Simulation summary

| Crystal | Symmetry | Case | Functional | Remark | Result |
|---|---|---|---|---|---|
| second transition state in the aqueous cleavage of the Si-N bond of SiH(NH2)2-NHSiH3 (a cluster model of hydrogen-rich nitride or polysilazane) by OH⁻ | - | 3 further explicit waters, etchant at 1 mol/L, associative path; at this point: H transfer | B3LYP-D4/C-PCM | - | Si-N bond distance (bond to the leaving group) 1.967 Å; unsigned wavenumber of the imaginary mode 1071 cm^-1 |
| amorphous ternary oxide containing gallium and zinc in a mole ratio of 1 to 1 | - | O atom (neighbours Ga at 1.86 Å (which has 4 O), Ga at 1.88 Å (4 O), Ga at 1.92 Å (3 O); 3.09 Å from the defect) at an O vacancy (charge +1; the missing O was bonded to 2 Ga and 1 Zn; nearest metals Ga at 1.8 Å, Zn at 2.2 Å, Ga at 2.9 Å, Zn at 2.9 Å and Ga at 3.2 Å) | HSE06 on r2SCAN geometries | not checked against measurements; a learned potential made the glass; this form is never the stable one in HSE06 | contact hyperfine parameter for O-17 -52.8 MHz; ¹⁷O hyperfine tensor eigenvalue closest to zero -45.2 MHz; intermediate-magnitude principal value of the ¹⁷O hyperfine tensor -45.6 MHz; largest-magnitude ¹⁷O A-tensor principal component -67.4 MHz |
| net ALD reaction NbCl5(g) + 13/2 SiH2I2(g) → NbSi2(s) + 13/2 H2(g) + 13/4 SiI4(g) + 5/4 SiCl4(g) | - | - | ωB97M(2) with measured sublimation enthalpies and rev-vdW-DF2's formation energy of the solid | the same calculation in ωB97M-V missed its lab check | reaction enthalpy at 298 K -3.32 eV |
| gas-phase dissociative electron attachment e⁻ + Ru(allyl)Cl(CO)3 → Ru(allyl)Cl(CO)2⁻ + CO | - | - | B2GP-PLYP-D3(BJ)//ωB97X-D3(BJ) | not checked against measurements | E_th (thermochemical, 0 K) -0.41 eV |
| W | Im-3m | substitutional Ag on the W site at the 1/2⟨111⟩ 71° mixed dislocation, Burgers vector b = 1/2⟨111⟩, ξ = ⟨111⟩, glide on (110), linear defect density of 1 per 8.2 Å | DFT (PBEsol) | - | nearest-neighbor distance of Ag at the dislocation core 2.66 Å; Loewdin partial charge of the silver atom at the dislocation core 0.57 e; separation between the most favourable binding site and the centre of the dislocation core 2.2 Å; excess Voronoi volume of the lowest-energy site, evaluated in the undecorated dislocation core 13.0 % |
| Al8Mo3 | C2/m | Al self-interstitial (Al_i), interstitial void site, not a split interstitial, lowest-energy configuration found, cell setting with β = 101° | r2SCAN + dilute-defect thermodynamics with r2SCAN vibrations | not checked against measurements; uses lower magnetic states in which it wasn't relaxed | log₁₀ of the thermal-equilibrium defect concentration per lattice site at 400 °C at exact stoichiometry -27.6; log10 c_eq (per lattice site) at 400 °C, Al-rich by 0.2 at.% -24.4; log10 c_eq (per lattice site) at 400 °C, Mo-rich by 0.2 at.% -30.5 |
| pair of neutral Cu and Pb atoms in vacuum | - | unrestricted formalism, lowest electronic state obtained | scalar-relativistic MP2 | unlike r2SCAN's | net number of unpaired electrons at 1.6 Å 3 |
| wurtzite AlN alloyed with Ca and Hf at 8.33% and 8.33% of the cation sites, respectively | - | zero external stress, random alloy modelled by one Al40Ca4Hf4N48 SQS | r2SCAN+rVV10 | - | ε_11^S (static, ⊥ c) 8.72; κ_33 (static, fixed strain) 10.94 |
| OH-covered Cu2O(100) (5.6 bridging OH per nm²), a model for native Cu oxide | - | reaction O-H* + Hf(NMe2)4 → O-Hf(NMe2)3* + HNMe2 (Hf(NMe2)4 = tetrakis(dimethylamido)hafnium) at a full inhibitor layer of aniline (bound by aniline + OH* → C6H6N* + H2O; 4.2 per nm²), lateral cell area 1.43 nm², under 10 Pa of gas | transition-state theory on HSE06-D3(BJ)//r2SCAN+rVV10 | not checked against measurements; from a constrained structure, not a true saddle; the final products' energy is unknown; with estimated vibrations | log10 of the site-normalised net rate (s⁻¹) at 150 °C, parallel reactions not considered -54.3; log10 of the site-normalised net rate (s⁻¹) at 250 °C, parallel reactions not considered -44.9; log10 of the site-normalised net rate (s⁻¹) at 350 °C, parallel reactions not considered -38.6 |
| bare cubic TaN(100), distorted | - | surface Ta atom (bonded to 3 N, and to N of the adsorbate; level with the adsorbate-free surface's top heavy atom) beside reacted NF3 (split into N (on Ta) and 3 × F (on Ta)), coverage 0.65 per nm² | PBEsol ΔSCF on r2SCAN+rVV10 geometries | its lab check passed, but had no case like this; the thin slab distorts; the surface is metastable, as it has a lower form; the slab is probably too thin, so it may be 0.4 eV off; other products may be lower | Ta 4f7/2 relative binding energy (substrate line set to zero) -0.48 eV |
| rutile GeO2 | P42/mnm | In on Ge's site | DD-RSH-CAM | - | minimum In–O interatomic distance in charge state 0 2.02 Å; off-centre displacement of the In atom at charge 0 0.11 Å; minimum In–O interatomic distance in charge state -1 2.06 Å; off-centre displacement of the In atom at charge -1 0.00 Å |
| polar Pca2₁ phase of Hf0.5Zr0.5O2 with 9.38 cat.% Pb and compensating vacancies on 4.69% of O sites | - | zero stress, single Zr15Hf14Pb3O61 SQS, single domain, axis 1 ∥ long axis, axis 3 ∥ P (fluorite reference) | r2SCAN meta-GGA | not checked against measurements | elastic stiffness C11 290 GPa; elastic stiffness C22 292 GPa; elastic stiffness C33 314 GPa; elastic stiffness C23 91 GPa; elastic stiffness C13 82 GPa; elastic stiffness C12 100 GPa |
| pair of neutral Na and Xe atoms in vacuum | - | pair energy minus the sum of the isolated-atom energies, lowest state found | scalar-relativistic LDA | not checked against measurements | E_int at R = 2 Å 3.647 eV; E_int at R = 2.2 Å 1.820 eV; E_int at R = 2.4 Å 0.895 eV; E_int at R = 2.6 Å 0.432 eV; E_int at R = 2.8 Å 0.198 eV; E_int at R = 3 Å 0.078 eV |
| the reaction BN* → B* + N* on Ru/Si-terminated CsCl-type RuSi(110) | - | - | r2SCAN+rVV10//rev-vdW-DF2 | not checked against measurements; the surface itself rearranges | reaction energy at infinite separation of the adsorbed species 0.79 eV |
| alpha-quartz SiO2 | P3221 | vacancy of O, net spin 1 μB at charge +1 and 0 μB at charge 0, in a metastable form at charge +1 | HSE06 hybrid DFT | one charge is never the lowest (negative U); such values missed their lab check | spectral width of the emission at T = 0 K (e⁻ capture, initial q = +1) 0.83 eV |
| AlN | - | vacancy–P complex (V_N–P_N), at the energy minimum of the migration path | DFT (PBEsol) | a rival form or path lies close; not checked against measurements | defect relaxation volume in charge state +1 at E_F = E_VBM 13.4 Å3; defect relaxation volume in charge state +1 at E_F = E_CBM 20.0 Å3 |
| an O vacancy with added 2 F near the interface of amorphous SiO2 on amorphous InGaZnO4 | - | 2.2 Å into the amorphous InGaZnO4 from interface 1 | HISS | one site in one model; a lower structure may be missing; not checked against measurements | energy change on passivation, atoms exchanged with F2 molecules, Fermi level at midgap of amorphous InGaZnO4 (negative if exothermic) -5.39 eV; reaction energy of defect + 2 HF → passivated defect + H2 (negative if exothermic), Fermi level at mid-gap of amorphous InGaZnO4 0.69 eV |
| reaction 14 Mo(s) + Mo(CO)6(g) → 6 Mo2C(s) + 3 MoO2(s) | - | - | optB88-vdW//rev-vdW-DF2 | this method missed its lab check, putting depositions too far uphill | electronic energy change of the reaction, ΔE -13.02 eV; ΔG at 200 °C with each gas at 1 bar -11.33 eV; ΔG at 300 °C with each gas at 1 bar -10.93 eV; ΔG at 400 °C with each gas at 1 bar -10.54 eV |
| NH2 on Ru(0001)-(1×1)-H with H in fcc hollow sites | - | coverage 0.99 per nm², reacted: NH3 (with H from the surface, on Ru) | r2SCAN+rVV10 | not checked against measurements; other products may be lower | reactive chemisorption energy, gas-phase reference (negative = exothermic) -2.66 eV |
| gas-phase reaction Hf(CH3O)3Cp + B(OH)(OSiH3)2 → Hf(OB(OSiH3)2)(CH3O)3 + CpH | - | second reactant: a molecular model of boron's hydroxyl; surface modeled: silica | transition-state theory with Eckart tunneling on ωB97M-V//ωB97X-D3(BJ) | not checked against measurements; another of the model's groups binds in the highest saddle, which may lie too low; part of the path wasn't followed, so the barrier may be higher | log10 k_HPL at 100 °C (k in cm³/molecule/s) -23.2; log10 k_HPL at 200 °C (k in cm³/molecule/s) -22.0; log10 k_HPL at 300 °C (k in cm³/molecule/s) -21.1; log10 k_HPL at 400 °C (k in cm³/molecule/s) -20.4 |
| 4H-SiC | - | Si self-interstitial (Si_i), 4H polytype, charge 0, Cs symmetry, local vibrational mode: the highest of 4 found about its light atoms, mainly a stretch of C-Si | r2SCAN meta-GGA | further local modes may be missing | vibrational frequency in the harmonic approximation 1031 cm^-1; wavenumber ν̃ in the harmonic approximation (Si-30 replacing Si-28 on the defect's Si site) 1027 cm^-1 |
| hexafluorobutadiene adsorbed on Ge(100)-(2×1), with one H on each dimer atom | - | associative (non-dissociative) adsorption at 0.78 nm⁻² | RPBE-D3//r2SCAN+rVV10 | not checked against measurements; at best metastable, as a reacted form is lower in r2SCAN+rVV10 | E_ad (negative values indicate attraction to the surface) -0.21 eV |
| transition state of the gas-phase ligand exchange Si(CH3)3(N(CH3)2) + BH3 → SiH(CH3)3 + BH2N(CH3)2 | - | on the singlet potential energy surface | ωB97X-D3(BJ) | - | interatomic distance R(B-N) of the incipient bond 1.51 Å; forming-bond B-N Mayer BO 0.90 |
| O atom transfer from adsorbed cyclo[C(CH2CH3)(O)CHCHCHCH] to the Mo(110) surface to leave adsorbed EtCp | - | - | optB88-vdW//rev-vdW-DF2 | not checked against measurements | reaction energy at infinite separation of the adsorbed species -1.56 eV |